First-principles data

transition-state theory on optB88-vdW//r²SCAN+rVV10 gives bis(ethylcyclopentadienyl)ruthenium adsorbed on a full inhibitor layer of (dimethylamino)trimethylsilane (bound by SiMe3(NMe2) → SiC5H14N* + ½ H2; 1.9 per nm²), less one molecule per cell, on bare Cu(110) slab (1.08 nm² slab cell, gas phase at 10 Pa) (remark: not checked against measurements; with estimated vibrations) a log10 of the equilibrium fractional coverage by the intact molecule, ignoring reactions (250 °C) of -0.1.
transition-state theory on optB88-vdW//r²SCAN+rVV10 gives tris(methylcyclopentadienyl)yttrium adsorbed on a full inhibitor layer of aniline (bound by aniline → C6H6N* + ½ H2; 4.5 per nm²), less one molecule per cell, on bare (100) face of TiN (1.78 nm² slab cell, gas phase at 10 Pa) (remark: not checked against measurements; with estimated vibrations) a log10 of the equilibrium fractional coverage by the intact molecule, ignoring reactions (250 °C) of -5.3.
transition-state theory on ωB97M-V//r²SCAN+rVV10 predicts that HfCl4 adsorbed on a full inhibitor layer of aniline (bound by aniline → C6H6N* + H*; 1.7 per nm²) on adsorbate-free amorphous HfO2 (1.19 nm² slab cell, gas phase at 10 Pa) (remark: not checked against measurements; one patch of a glass that a learned potential made; with estimated vibrations) has a log10 of the equilibrium fractional coverage by the intact molecule, ignoring reactions (250 °C) of 0.0.
transition-state theory on optB88-vdW//r²SCAN+rVV10 predicts that RuO4 adsorbed on alpha-cristobalite SiO2(101) with 4.9 surface Si-H sites/nm² (1.63 nm² slab cell, gas phase at 10 Pa) (remark: not checked against measurements; a lower, reacted state exists) has a log10 of the equilibrium fractional coverage by the intact molecule, ignoring reactions (250 °C) of -8.3.
transition-state theory on rev-vdW-DF2//r²SCAN+rVV10 gives H2O adsorbed on a full inhibitor layer of butanethiol (bound by BuSH → C4H9S* + ½ H2; 6.1 per nm²) on bare W(110) slab (1.48 nm² slab cell, gas phase at 10 Pa) (remark: r2SCAN+rVV10 missed its lab check on layers' densities and losses; includes a rearrangement of the surface) a log10 of the equilibrium fractional coverage by the intact molecule, ignoring reactions (250 °C) of -12.8.
transition-state theory on r²SCAN+rVV10 predicts that bis(acetylacetonato)dicarbonylruthenium adsorbed on a full inhibitor layer of butanethiol (bound by BuSH → C4H9S* + ½ H2; 5.7 per nm²), less one molecule per cell, on bare Ru(0001) slab (1.57 nm² slab cell, gas phase at 10 Pa) (remark: not checked against measurements; with estimated vibrations) has a log10 of the equilibrium fractional coverage by the intact molecule, ignoring reactions (250 °C) of -8.3.